r2SCAN, of the electrons alone, at long wavelengths run on Mg3Si9B36C (space group R3m) finished: birefringence Δn = 0.083, real part of the refractive index = 3.002
HSE06, of the electrons alone, at long wavelengths run on rutile-type ZrO2 (space group P42/mnm) finished: birefringence Δn = 0.124, real part of the refractive index = 2.082; vs measured: ZrO2 (baddeleyite, P21/c): size of the birefringence = 0.07 (greatest minus least index); ZrO2 (phase not stated): refractive index = 2.19 (average index)
HSE06, of the electrons alone, at long wavelengths run on ordered InAs0.25P0.75 (space group Amm2) finished: birefringence Δn = 0.005, real part of the refractive index = 3.115
HSEsol, of the electrons alone, at long wavelengths run on Nb2Bi2BaO9 (space group Cmc2_1) finished: birefringence Δn = 0.014, real part of the refractive index = 2.261
r2SCAN, of the electrons alone, at long wavelengths run on kesterite Ag2ZnGeS4 (space group I-4) finished: birefringence Δn = 0.053, real part of the refractive index = 2.545
r2SCAN, of the electrons alone, at long wavelengths run on Ta2Ba4O9 (space group P-3c1) finished: birefringence Δn = 0.080, real part of the refractive index = 1.949
HSE06, of the electrons alone, at long wavelengths run on YCuW2O8 (space group P2/c) finished: birefringence Δn = 0.221, real part of the refractive index = 2.137
r2SCANh, of the electrons alone, at long wavelengths run on Ti10SrK2O22 (space group Cm) finished: birefringence Δn = 0.159, real part of the refractive index = 2.139
HSE06, on the structure from r2SCAN+U, of the electrons alone, at long wavelengths run on Zn2VO4 (space group Imma) finished: birefringence Δn = 0.221, real part of the refractive index = 2.162
r2SCANh, of the electrons alone, at long wavelengths run on Ta3O7F (space group Cmm2) finished: birefringence Δn = 0.332, real part of the refractive index = 2.168
r2SCAN, of the electrons alone, at long wavelengths run on Zr3Sn7O20 (space group Cmmm) finished: birefringence Δn = 0.120, real part of the refractive index = 2.059
PBE0, of the electrons alone, at long wavelengths run on YLa3O6 (space group R-3) finished: birefringence Δn = 0.024, real part of the refractive index = 1.921
r2SCANh, of the electrons alone, at long wavelengths run on Ga4CdBaO8 (space group Imm2) finished: birefringence Δn = 0.035, real part of the refractive index = 1.850
HSE06, of the electrons alone, at long wavelengths run on Ca3Na2I8 (space group C2/m) finished: birefringence Δn = 0.044, real part of the refractive index = 1.760
r2SCANh, of the electrons alone, at long wavelengths run on Zn2Zr3O8 (space group P63mc) finished: birefringence Δn = 0.255, real part of the refractive index = 2.021
r2SCAN, of the electrons alone, at long wavelengths run on β-GaS finished: birefringence Δn = 0.318, real part of the refractive index = 2.434; vs measured: refractive index = 2.715 (at 633 nm)
r2SCANh, of the electrons alone, at long wavelengths run on GaZnPS (space group R3m) finished: birefringence Δn = 0.060, real part of the refractive index = 2.632
HSE06+D3, of the electrons alone, at long wavelengths run on ordered Hg0.5Zn0.5S (space group R3m) finished: birefringence Δn = 0.051, real part of the refractive index = 2.503
PBE0, of the electrons alone, at long wavelengths run on BaRb2O2 (space group P2_1/c) finished: birefringence Δn = 0.037, real part of the refractive index = 1.733
r2SCANh, of the electrons alone, at long wavelengths run on Hg2CuBS4 (space group I-42m) finished: birefringence Δn = 0.112, real part of the refractive index = 2.822
r2SCAN, of the electrons alone, at long wavelengths run on HfSi2O6 (space group C2/c) finished: birefringence Δn = 0.047, real part of the refractive index = 1.711
r2SCANh, of the electrons alone, at long wavelengths run on HgAg2GeSe3S (space group P1) finished: birefringence Δn = 0.117, real part of the refractive index = 2.786
r2SCAN+U, of the electrons alone, at long wavelengths run on MgV2O6 (space group C2/c) finished: birefringence Δn = 0.255, real part of the refractive index = 1.912
r2SCANh, of the electrons alone, at long wavelengths run on Y2BaO4 (space group Pnma) finished: birefringence Δn = 0.027, real part of the refractive index = 1.962
HSE06, of the electrons alone, at long wavelengths run on GaSrAsO (space group P6_3mc) finished: birefringence Δn = 0.629, real part of the refractive index = 2.592
HSE06, on the structure from r2SCAN+rVV10, of the electrons alone, at long wavelengths run on TaCrO4 (space group I4_1md) finished: birefringence Δn = 0.106, real part of the refractive index = 2.226
r2SCAN0, of the electrons alone, at long wavelengths run on Sc4Sr3O9 (space group R3) finished: birefringence Δn = 0.036, real part of the refractive index = 1.894
PBE0, of the electrons alone, at long wavelengths run on ZrCs2O3 (space group Cmcm) finished: birefringence Δn = 0.056, real part of the refractive index = 1.785
r2SCANh, of the electrons alone, at long wavelengths run on ScB3O6 (space group C2) finished: birefringence Δn = 0.104, real part of the refractive index = 1.634
HSE06, of the electrons alone, at long wavelengths run on Ti8SrBa7O24 (space group I4mm) finished: birefringence Δn = 0.108, real part of the refractive index = 2.215
r2SCAN0, of the electrons alone, at long wavelengths run on cubic double perovskite WMgBa2O6 finished: birefringence Δn = 0.000, real part of the refractive index = 1.969
PBEsol+U, on the structure from r2SCAN+U, of the electrons alone, at long wavelengths run on FeCuPr2O6 (space group P2_1/c) finished: birefringence Δn = 0.247, real part of the refractive index = 4.646